Simulation summary

Compound  Functional  Remark  Thermochemical threshold at 0 K [eV]
gas-phase electron-impact dissociative ionization WFCl2 + e⁻ → Cl⁺ + WFCl + 2e⁻  CCSD(T)//ωB97X-D3(BJ)  not checked against measurements; includes a large, rough spin-orbit shift; a ground state's spin is unsure  17.05